DFT results

the reactant complex of the gas-phase oxidative addition Co(CO)2(NO) + HI → CoHI(CO)2(NO), singlet by PBE0-D3(BJ)//ωB97X-D3(BJ) (remark: not checked against measurements; spin-contaminated) → enthalpy at 298 K relative to the separated reactants -51.8 kJ/mol
encounter complex for gas-phase conversion of Co(CH$_2$CHCH$_2$)(CO)$_3$ and AlH$_3$ into CoH(CO)$_3$ and AlH$_2$(CH$_2$CHCH$_2$) by ligand exchange, singlet state by PBE0-D3(BJ)//ωB97X-D3(BJ) (remark: not checked against measurements) → enthalpy at 298 K relative to the separated reactants -46.8 kJ/mol
intermediate of the gas-phase ligand exchange Ni(CH2CHCH2)Cp + AlH3 → NiH(CH2CHCH2) + AlH2Cp, singlet, with both the reactant and the product bonds by ωB97M-V//ωB97X-D3(BJ) (remark: not checked against measurements) → enthalpy at 298 K relative to the separated reactants -80.2 kJ/mol
reactant complex of the gas-phase abstraction Ru(cymene)(chd) + OH → Ru(cyclo[C(C(CH3)2)CHCHC(CH3)CHCH])(chd) + H2O, doublet; chd: 1,3-cyclohexadiene, cymene: p-cymene by ωB97M-V//ωB97X-D3(BJ) (remark: not checked against measurements) → enthalpy at 298 K relative to the separated reactants -138.5 kJ/mol
the reactant complex of the gas-phase ligand exchange Nb(CH3)3Cl2 + AlCl3 → Nb(CH3)2Cl3 + Al(CH3)Cl2, singlet by PW6B95-D3(BJ)//ωB97X-D3(BJ) (remark: not checked against measurements) → enthalpy at 298 K relative to the separated reactants -77.8 kJ/mol
product complex of the gas-phase ligand exchange Rh(acac)(cod) + AlH3 → RhH(cod) + AlH2(acac), singlet; acac: acetylacetonate, cod: 1,5-cyclooctadiene by PBE0-D3(BJ)//ωB97X-D3(BJ) (remark: not checked against measurements) → enthalpy at 298 K relative to the separated reactants -275.5 kJ/mol
product complex of the gas-phase reaction WF6 + Si(OH)2(OSiH3)2 → W(OSi(OH)(OSiH3)2)F5 + HF, singlet; second reactant: a molecular model of a geminal silanol; surface modeled: silica by ωB97M-V//ωB97X-D3(BJ) (remark: not checked against measurements) → enthalpy at 298 K relative to the separated reactants -44.6 kJ/mol
product complex (PC) of Hf(CH$_3$CH$_2$NCH$_3$)$_4$(g) + SiH$_3$OH(g) → Hf(CH$_3$CH$_2$NCH$_3$)$_3$(OSiH$_3$)(g) + CH$_3$CH$_2$NHCH$_3$(g), singlet; second reactant: a molecular model of a lone silanol, in its smallest model; surface modeled: silica by PW6B95-D3(BJ)//ωB97X-D3(BJ) (remark: not checked against measurements) → enthalpy at 298 K relative to the separated reactants -152.8 kJ/mol
product complex of the gas-phase reaction CoCp(CO)2 + Si(NH2)4 → Co(NHSi(NH2)3)(CO)2 + CpH, singlet; second reactant: a molecular model of an amino group; surface modeled: silicon nitride by r2SCAN-D4//ωB97X-D3(BJ) (remark: not checked against measurements) → enthalpy at 298 K relative to the separated reactants 85.1 kJ/mol
product-side complex in the gas-phase protolytic ligand exchange IrCl(CO)$_3$ + CH$_3$OH → Ir(CH$_3$O)(CO)$_3$ + HCl, singlet state by ωB97M-V//ωB97X-D3(BJ) (remark: not checked against measurements) → enthalpy at 298 K relative to the separated reactants 51.8 kJ/mol
reactant-complex minimum on the gas-phase potential energy surface for the silylation AlH(CH$_3$)$_2$ + SiH$_2$Cl$_2$ → Al(SiHCl$_2$)(CH$_3$)$_2$ + H$_2$, singlet state by ωB97M-V//ωB97X-D3(BJ) (remark: not checked against measurements) → enthalpy at 298 K relative to the separated reactants -30.5 kJ/mol
intermediate of the gas-phase ligand exchange Hf(N(CH3)2)4 + BH3 → HfH(N(CH3)2)3 + BH2N(CH3)2, singlet, with both the reactant and the product bonds by ωB97M-V//ωB97X-D3(BJ) (remark: not checked against measurements) → enthalpy at 298 K relative to the separated reactants -213.2 kJ/mol
an intermediate of the gas-phase insertion Al(CH3)2Cl + SiH2 → Al(SiH2Cl)(CH3)2, singlet, with both the old and the new bonds by PW6B95-D3(BJ)//ωB97X-D3(BJ) (remark: not checked against measurements) → enthalpy at 298 K relative to the separated reactants -153.7 kJ/mol
initial complex formed between Co(CH$_2$CHCH$_2$)(CO)$_2$ and SiH$_2$Cl$_2$ in the gas phase before the oxidative-addition step that yields Co(CH$_2$CHCH$_2$)(SiH$_2$Cl)Cl(CO)$_2$, singlet state by ωB97M-V//ωB97X-D3(BJ) (remark: not checked against measurements) → enthalpy at 298 K relative to the separated reactants -51.4 kJ/mol
reactant complex of the gas-phase abstraction Cu(iPr-amd) + OH → Cu(CH3CH(CH3)NC(CH3)NC(CH3)CH3) + H2O, doublet; iPr-amd: N,N'-diisopropylacetamidinate by r2SCAN-D4//ωB97X-D3(BJ) (remark: not checked against measurements) → enthalpy at 298 K relative to the separated reactants -324.8 kJ/mol
product adduct in the gas-phase ligand-exchange reaction of AlCl3 with Al(CH3)3 to give Al(CH3)Cl2 and Al(CH3)2Cl, singlet by ωB97M-V//ωB97X-D3(BJ) (remark: not checked against measurements) → enthalpy at 298 K relative to the separated reactants -165.4 kJ/mol
reactant complex of the gas-phase reaction HfCpCl3 + HOSiH2OSiH2OH → Hf(OSiH2OSiH2OH)Cl3 + CpH, singlet; path: direct proton transfer from the second OH; second reactant: a molecular model of a pair of neighbouring silanols; surface modeled: silica by r2SCAN-D4//ωB97X-D3(BJ) (remark: not checked against measurements) → enthalpy at 298 K relative to the separated reactants -81.7 kJ/mol
pre-reaction complex of the gas-phase addition WOF$_4$ + N$_2$H$_4$ → W(NH$_2$NH)(OH)F$_4$, singlet state by ωB97M-V//ωB97X-D3(BJ) (remark: not checked against measurements) → enthalpy at 298 K relative to the separated reactants -78.9 kJ/mol
reactant complex of the gas-phase protolysis MoH2Cp2 + HCOOH → MoH(HCOO)Cp2 + H2, singlet state by r2SCAN-D4//ωB97X-D3(BJ) (remark: not checked against measurements) → enthalpy at 298 K relative to the separated reactants -39.6 kJ/mol
product complex for the gas-phase silylation reaction Al(CH$_3$)$_2$Cl + SiH$_4$ → Al(SiH$_3$)(CH$_3$)$_2$ + HCl, singlet state by PBE0-D3(BJ)//ωB97X-D3(BJ) (remark: not checked against measurements) → enthalpy at 298 K relative to the separated reactants 131.2 kJ/mol
intermediate in the gas-phase ligand metathesis WF$_6$ + AlH(CH$_3$)$_2$ → WHF$_5$ + Al(CH$_3$)$_2$F, singlet, with both the reactant and the product bonds by r2SCAN-D4//ωB97X-D3(BJ) (remark: not checked against measurements) → enthalpy at 298 K relative to the separated reactants -93.0 kJ/mol
reactant complex of the gas-phase oxidative addition Ir(EtCp) + NH3 → IrH(EtCp)(NH2), triplet spin state by PBE0-D3(BJ)//ωB97X-D3(BJ) (remark: not checked against measurements; strong spin-orbit coupling is left out) → enthalpy at 298 K relative to the separated reactants -157.0 kJ/mol
intermediate of the gas-phase ligand exchange Hf(N(CH3)2)4 + AlH3 → HfH(N(CH3)2)3 + AlH2(N(CH3)2), singlet, with both the reactant and the product bonds by r2SCAN-D4//ωB97X-D3(BJ) (remark: not checked against measurements) → enthalpy at 298 K relative to the separated reactants -169.0 kJ/mol
the reactant complex of the gas-phase protolysis Rh(cod)Cp + HCOOH → Rh(HCOO)(cod) + CpH, singlet; cod: 1,5-cyclooctadiene by PW6B95-D3(BJ)//ωB97X-D3(BJ) (remark: not checked against measurements) → enthalpy at 298 K relative to the separated reactants -32.4 kJ/mol